Calculated properties

We ran r2SCAN+U on Co2Ti3NbP6O24 (space group R3) and found that its bulk/shear modulus ratio is 2.32, its longitudinal sound velocity is 7.76 km/s, its transverse wave speed cT is 4.06 km/s, its Debye velocity is 4.54 km/s, its Debye temperature TD is 583 K and its κ_min is 1.6 W/m·K. When AlPd5Ta (space group P4/mmm) is calculated with r2SCAN (remark: metallic, and in good metals electrons carry most of the heat), the bulk/shear modulus ratio is 2.44, the longitudinal sound velocity is 5.01 km/s, the transverse wave speed cT is 2.58 km/s, the Debye velocity is 2.89 km/s, the Debye temperature TD is 345 K and the κ_min is 0.91 W/m·K. We ran r2SCAN on BaAuSeF (space group Cmme) and found that its bulk/shear modulus ratio is 2.70, its longitudinal sound velocity is 3.12 km/s, its transverse wave speed cT is 1.55 km/s, its Debye velocity is 1.74 km/s, its Debye temperature TD is 181 K and its κ_min is 0.42 W/m·K. When GaInPd2 (space group P63/mmc) is calculated with r2SCAN (remark: metallic, and in good metals electrons carry most of the heat), the bulk/shear modulus ratio is 2.82, the longitudinal sound velocity is 4.43 km/s, the transverse wave speed cT is 2.17 km/s, the Debye velocity is 2.44 km/s, the Debye temperature TD is 282 K and the κ_min is 0.73 W/m·K. We ran r2SCAN on AlInAg2La4 (space group R-3m) (remark: metallic, and in good metals electrons carry most of the heat) and found that its bulk/shear modulus ratio is 3.05, its longitudinal sound velocity is 3.32 km/s, its transverse wave speed cT is 1.59 km/s, its Debye velocity is 1.79 km/s, its Debye temperature TD is 173 K and its κ_min is 0.38 W/m·K. We ran r2SCAN on Zn3Ti2 (space group I4/mmm) (remark: metallic, and in good metals electrons carry most of the heat) and found that its bulk/shear modulus ratio is 1.65, its longitudinal sound velocity is 5.63 km/s, its transverse wave speed cT is 3.26 km/s, its Debye velocity is 3.62 km/s, its Debye temperature TD is 436 K and its κ_min is 1.1 W/m·K. We ran r2SCAN+rVV10 on Pt2SnS6 (space group C2/m) and found that its bulk/shear modulus ratio is 1.64, its longitudinal sound velocity is 3.62 km/s, its transverse wave speed cT is 2.10 km/s, its Debye velocity is 2.33 km/s, its Debye temperature TD is 253 K and its κ_min is 0.58 W/m·K. When BiCa3P (space group Pnma) is calculated with r2SCAN+rVV10, the bulk/shear modulus ratio is 1.84, the longitudinal sound velocity is 4.29 km/s, the transverse wave speed cT is 2.41 km/s, the Debye velocity is 2.68 km/s, the Debye temperature TD is 254 K and the κ_min is 0.51 W/m·K. We ran r2SCAN+rVV10 on Sr5OS4 (space group I4) and found that its bulk/shear modulus ratio is 1.50, its longitudinal sound velocity is 5.21 km/s, its transverse wave speed cT is 3.09 km/s, its Debye velocity is 3.43 km/s, its Debye temperature TD is 347 K and its κ_min is 0.74 W/m·K. We ran r2SCAN+rVV10 on In3Y2LaTe6 (space group C2/m) and found that its bulk/shear modulus ratio is 1.61, its longitudinal sound velocity is 3.22 km/s, its transverse wave speed cT is 1.88 km/s, its Debye velocity is 2.08 km/s, its Debye temperature TD is 191 K and its κ_min is 0.37 W/m·K. When MoI3 (space group P63/mcm) is calculated with r2SCAN+U+rVV10, the bulk/shear modulus ratio is 2.00, the longitudinal sound velocity is 2.00 km/s, the transverse wave speed cT is 1.09 km/s, the Debye velocity is 1.22 km/s, the Debye temperature TD is 108 K and the κ_min is 0.21 W/m·K. We ran r2SCAN+rVV10 on SnCdSbP (space group I212121) and found that its bulk/shear modulus ratio is 2.26, its longitudinal sound velocity is 3.96 km/s, its transverse wave speed cT is 2.09 km/s, its Debye velocity is 2.34 km/s, its Debye temperature TD is 225 K and its κ_min is 0.47 W/m·K. We ran r2SCAN on Li2Sr8B22O43H2 (space group P-1) and found that its bulk/shear modulus ratio is 1.64, its longitudinal sound velocity is 6.50 km/s, its transverse wave speed cT is 3.77 km/s, its Debye velocity is 4.18 km/s, its Debye temperature TD is 571 K and its κ_min is 1.6 W/m·K. When Ga2Ni6Dy3 (space group Im-3m) is calculated with r2SCAN (remark: metallic, and in good metals electrons carry most of the heat), the bulk/shear modulus ratio is 1.95, the longitudinal sound velocity is 4.46 km/s, the transverse wave speed cT is 2.46 km/s, the Debye velocity is 2.74 km/s, the Debye temperature TD is 326 K and the κ_min is 0.84 W/m·K. We ran r2SCAN on Zn3YCa2 (space group Cmmm) (remark: metallic, and in good metals electrons carry most of the heat) and found that its bulk/shear modulus ratio is 1.48, its longitudinal sound velocity is 4.46 km/s, its transverse wave speed cT is 2.66 km/s, its Debye velocity is 2.94 km/s, its Debye temperature TD is 305 K and its κ_min is 0.66 W/m·K. When NO3Br (space group P212121) is calculated with r2SCAN+rVV10, the bulk/shear modulus ratio is 2.63, the longitudinal sound velocity is 2.71 km/s, the transverse wave speed cT is 1.36 km/s, the Debye velocity is 1.53 km/s, the Debye temperature TD is 184 K and the κ_min is 0.49 W/m·K.